DFT results

crystal, method, remark, "free energy change ΔG for the reaction at 500 K, 1 bar [kJ mol⁻¹]", "free energy change ΔG for the reaction at 700 K, 1 bar [kJ mol⁻¹]"
gas-phase reaction Cr(PF3)5 → Cr(PF3)4 + PF3, ωB97M-V//PBE0-D3(BJ), this method missed its lab check, 65, 28
gas-phase reaction SiCl3(NEtMe) → SiCl3(NHMe) + C2H4, ωB97M-V//PBE0-D3(BJ), not checked against measurements, -6, -40
gas-phase reaction WCl5(PH3) → WCl5 + PH3, ωB97M-V//PBE0-D3(BJ), this method missed its lab check; spin-orbit coupling is treated only roughly, -9, -37